- single Sn adatom at an A step (with a square microfacet) of Ir(111): RPBE (remark: the same calculation in r2SCAN+rVV10 missed its lab check on barriers) energy barrier for adatom hops across the upper terrace 0.128 eV, Ea for hopping along the step foot 0.530 eV, hopping barrier for interlayer transport down the step, measured from the upper-edge site 0.114 eV, ΔEES for the hopping mechanism, ETS(descent) − ETS(terrace) 0.012 eV